Computed values

We ran HSE06 hybrid DFT on Pt-for-Au substitution at the interface of an Au(001) film on GaAs(001) (sheet concentration of 1.56×10¹⁴ atoms/cm²) (remark: an idealized interface; the same calculation in r2SCAN failed its lab check on Si and Ge) and found that its electron barrier is 0.89 eV and its hole barrier is 0.46 eV. When Im-3m W(110) on Pm-3m LaAlO3(110) is calculated with r2SCAN+rVV10 with HSE06 band edges (remark: this method failed a lab check: a barrier's change between two metals on one substrate), the electron barrier is 1.05 eV and the hole barrier is 3.82 eV. When the Au(111)–single-layer InSe interface is calculated with r2SCAN+rVV10 with HSE06 band edges (remark: this method failed a lab check: a barrier's change between two contacts, against spectra), the electron barrier is 0.448 eV and the hole barrier is 1.964 eV. We ran r2SCAN with hybrid band edges on the GaSb–AlN interface (remark: a learned potential made the glass; this method failed its lab check) and found that its electron barrier is 1.417 eV and its hole barrier is 1.705 eV. We ran r2SCAN with HSE06 band edges on a TiGe2 contact on Si(111) and found that its electron barrier is 0.33 eV and its hole barrier is 0.79 eV. We ran r2SCAN+rVV10 with HSE06 band edges on the Ti3C2Cl2–single-layer MoTe2 interface (remark: this method failed a lab check: a barrier's change between two contacts, against spectra) and found that its electron barrier is 0.881 eV and its hole barrier is 0.495 eV. We ran r2SCAN with HSE06 band edges on a Ni3Ge contact on AlGaN2(10-10) (remark: this method failed its lab check) and found that its electron barrier is 1.80 eV and its hole barrier is 2.39 eV. We ran HSE06 hybrid DFT on Zr in place of Ni at the interface of NiGe(010) on Ge(001) (1.55×10¹⁴ per cm²) (remark: another sort of site lies lower; a lone dopant may differ; an idealized interface; the same calculation in r2SCAN failed its lab check) and found that its electron barrier is 0.67 eV and its hole barrier is 0.08 eV. When Ni3Si on c-BN(110) is calculated with r2SCAN with HSE06 band edges (remark: this method failed its lab check), the electron barrier is 2.99 eV and the hole barrier is 2.79 eV. When P63/mmc Ti(10-11) on P4mm PbTiO3(100) is calculated with r2SCAN+rVV10 with HSE06 band edges (remark: this method failed a lab check: a barrier's change between two metals on one substrate), the electron barrier is 0.16 eV and the hole barrier is 2.70 eV. We ran r2SCAN with HSE06 band edges on YNi on β-Ga2O3(100) (remark: this method failed its lab check) and found that its electron barrier is 0.12 eV and its hole barrier is 4.06 eV. When the 4H-SiC–Y2Zn2O5 interface is calculated with r2SCAN with hybrid band edges (remark: a learned potential made the glass; this method failed a lab check: barrier for electrons), the electron barrier is -1.024 eV. When tetragonal CuAl2(101) on top of tetragonal AgTaF6(001) is calculated with r2SCAN+rVV10 with HSE06 band edges (remark: this method failed a lab check: a barrier's change between two metals on one substrate), the electron barrier is 0.92 eV and the hole barrier is 4.28 eV. When a PdCu contact on CdSe(0001) is calculated with r2SCAN with HSE06 band edges (remark: this method failed its lab check), the electron barrier is 0.43 eV and the hole barrier is 0.98 eV. We ran r2SCAN with HSE06 band edges on a HfSi contact on β-Ga2O3(100) (remark: this method failed its lab check) and found that its electron barrier is 0.05 eV and its hole barrier is 4.14 eV. We ran r2SCAN with hybrid band edges on amorphous Dy0.6Hf0.4O1.7 on SiGe3 (remark: a learned potential made the glass; this method failed its lab check; 4f levels left out) and found that its electron barrier is 2.362 eV and its hole barrier is 2.882 eV. When amorphous Hf1O1.22N0.52 on monolayer MoS2 is calculated with r2SCAN with hybrid band edges (remark: a learned potential made the glass; this method failed its lab check), the electron barrier is 1.967 eV and the hole barrier is 0.253 eV. When tetragonal HfSiS(001) on top of tetragonal CdZnTe2(100) [zincblende (110)] is calculated with r2SCAN+rVV10 with HSE06 band edges (remark: this method failed a lab check: a barrier's change between two metals on one substrate), the electron barrier is 0.83 eV and the hole barrier is 0.70 eV. When Fm-3m Au(111) on Pnma TlAgTe(001) is calculated with r2SCAN+rVV10 with HSE06 band edges (remark: this method failed a lab check: a barrier's change between two metals on one substrate), the electron barrier is 0.37 eV and the hole barrier is 0.50 eV. We ran r2SCAN+rVV10 with HSE06 band edges on Tl(0001) on Na2O(110) (antifluorite structure) and found that its electron barrier is 0.76 eV. We ran r2SCAN+rVV10 with HSE06 band edges on rhombohedral As(0001) on top of β-SiB3(110) (remark: this method failed a lab check: a barrier's change between two metals on one substrate) and found that its electron barrier is 0.92 eV and its hole barrier is 1.27 eV. When a Li contact on Ga2AsP(110) is calculated with r2SCAN with HSE06 band edges (remark: this method failed a lab check: a barrier's change between two contacts on one III–V crystal; this method failed a lab check: a barrier's change between two nitrides or other such compounds on Si or Ge), the electron barrier is 0.26 eV and the hole barrier is 1.55 eV. When a MgIn contact on AlGaN2(000-1) is calculated with r2SCAN with HSE06 band edges (remark: this method failed its lab check), the electron barrier is 1.42 eV and the hole barrier is 2.76 eV. When a Ho contact on ZnTe(001) is calculated with r2SCAN with HSE06 band edges (remark: this method failed a lab check: a barrier's change between two contacts on one III–V crystal; this method failed a lab check: a barrier's change between two nitrides or other such compounds on Si or Ge; 4f levels left out), the electron barrier is 0.62 eV and the hole barrier is 1.34 eV. We ran r2SCAN+rVV10 with HSE06 band edges on Ni(111)/YAlO3(100) and found that its electron barrier is 3.34 eV. We ran r2SCAN+rVV10 with HSE06 band edges on cubic YPd3(111) on top of β-Mg2Si(111) (remark: this method failed a lab check: a barrier's change between two metals on one substrate) and found that its electron barrier is -0.01 eV and its hole barrier is 0.55 eV. When Pd dopant on the interfacial Ti site of the TiSi(010)/Si(110) contact (sheet concentration of 1.59×10¹⁴ atoms/cm²) is calculated with HSE06 hybrid DFT (remark: another sort of site lies lower; a nearly equal site gives another shift; an idealized interface; the same calculation in r2SCAN failed its lab check), the electron barrier is 0.43 eV and the hole barrier is 0.72 eV. We ran r2SCAN+rVV10 with HSE06 band edges on tetragonal NbAs(103) on top of rhombohedral KNdS2(10-14) (remark: this method failed a lab check: a barrier's change between two metals on one substrate; 4f levels left out) and found that its electron barrier is 1.04 eV and its hole barrier is 2.03 eV. When cubic PdCu3(110) on top of half-Heusler YPtSb(110) is calculated with r2SCAN+rVV10 with HSE06 band edges (remark: this method failed a lab check: a barrier's change between two metals on one substrate), the electron barrier is 0.79 eV and the hole barrier is -0.15 eV. We ran r2SCAN with hybrid band edges on the GaN–Ti0.9Ca0.1O1.9 interface (remark: a learned potential made the glass; this method failed a lab check: barrier for electrons) and found that its electron barrier is 0.606 eV. When amorphous BeO on monolayer WS2 is calculated with r2SCAN with hybrid band edges (remark: a learned potential made the glass; this method failed its lab check), the electron barrier is 3.694 eV and the hole barrier is 2.551 eV. We ran HSE06 hybrid DFT on Sc dopant on the interfacial Ti site of the Ti5Si3(10-11)/Si(001) contact (sheet concentration of 1.69×10¹⁴ atoms/cm²) (remark: an idealized interface; the same calculation in r2SCAN failed its lab check) and found that its electron barrier is 0.16 eV and its hole barrier is 0.99 eV.